Computed values

[TPSS] palmierite-type Nb2Ba3O8 [#166], Sb substitutional on Nb, 1 out of 4 (remark: doubtful: it includes the strain energy of another functional's geometry): ΔE_sub = 4.19 eV
[hybrid DFT (HSE06)] Al5W [#182], Mg substitutional on W, 1 out of 8: ΔE_sub = 2.42 eV
[PET-OMat-S (machine-learned potential)] Rh2Si [Pnma], Sn substituting for Si, 1 in 8: ΔE_sub = 1.67 eV
[OFR2] Li3TaO4 [P2/c], N substituting for O (5-fold site), 1 in 16 (remark: doubtful: it includes the strain energy of another functional's geometry): ΔE_sub = 5.13 eV
[DFT (LDA)] SnIn2Zr5 [#140], Pb substitutional on In, 1 out of 8 (remark: doubtful: it includes the strain energy of another functional's geometry): ΔE_sub = -0.25 eV
[SOGGA] WTi3Si8 [#21], Ge substitutional on Si (next to 9 Si, 4 Ti and 1 W), 1 out of 16 (remark: doubtful: it includes the strain energy of another functional's geometry): ΔE_sub = 0.50 eV
[WC] Au3PdLa2Ge4 [#99], Pt substitutional on Au (5-fold site), 1 out of 12 (remark: doubtful: it includes the strain energy of another functional's geometry): ΔE_sub = -1.04 eV
[DFT (r2SCAN)] AlB2-type niobium diboride [#191], Mg substitutional on Nb, 1 out of 8 (remark: doubtful: it includes the strain energy of another functional's geometry): ΔE_sub = 0.99 eV
[PET-OMat-S (machine-learned potential)] AlPd [#198], Ru substitutional on Pd, 1 out of 16: ΔE_sub = 0.85 eV
[PET-MAD-S 1.6 (machine-learned potential)] Mo4AlGeC2 [P-6m2], Ga substituting for Ge, 1 in 4: ΔE_sub = -0.17 eV
[optPBE-vdW] Ta4N5 [I4/m], As substituting for N (4-fold site), 1 in 20: ΔE_sub = 4.82 eV
[PET-OMat-S (machine-learned potential)] ScZr4TiSi4 [P4/m], Ga substituting for Si, 1 in 16: ΔE_sub = 0.81 eV
[SevenNet-0 (machine-learned potential)] Sn3CoIr2Sc3 [#189], Zr substitutional on Sc, 1 out of 9: ΔE_sub = 0.26 eV
[DFT (r2SCAN)] HgSe (mercury selenide) [#136], Li substitutional on Hg, 1 out of 16: ΔE_sub = -1.04 eV
[r2SCAN+D3(BJ)] BiCu2YO2Se2 [#99], La substitutional on Y, 1 out of 4: ΔE_sub = 0.00 eV
[hybrid DFT (HSE06)] SiGe [#91], Sb substitutional on Si, 1 out of 32 (remark: doubtful): ΔE_sub = 0.97 eV
[PET-MAD-S 1.6 (machine-learned potential)] K2N2F [P-1], P substituting for N, 1 in 14: ΔE_sub = 0.59 eV
[rev-vdW-DF2] GaRu3Ti2 [#164], In substitutional on Ga, 1 out of 6 (remark: doubtful: it includes the strain energy of another functional's geometry): ΔE_sub = 1.23 eV
[SOGGA] MnCoZn2 [P4mm], Cu substituting for Zn (next to 4 Co and 8 Zn), 1 in 16 (remark: doubtful: it includes the strain energy of another functional's geometry): ΔE_sub = 0.44 eV
[r2SCAN+D3(BJ)] Cr3Si-type Nb3Si, Ta substitutional on Nb, 1 out of 24: ΔE_sub = 0.15 eV
[DFT (PBEsol)] Y5Ge6 [Cmmm], Sn substituting for Ge (9-fold site), 1 in 18: ΔE_sub = 0.47 eV
[DFT (PBEsol)] In2Ag2GeSe6 [#9], Al substitutional on Ge, 1 out of 4: ΔE_sub = -0.73 eV
[hybrid DFT (HSE06)] pyrochlore indium disilicate, W substitutional on In, 1 out of 8 (remark: doubtful: it includes the strain energy of another functional's geometry): ΔE_sub = 2.37 eV
[r2SCAN+rVV10] MnRb2Se2 [#72], K substitutional on Rb, 1 out of 12 (remark: not the ground state; doubtful: it includes the strain energy of another functional's geometry): ΔE_sub = 0.04 eV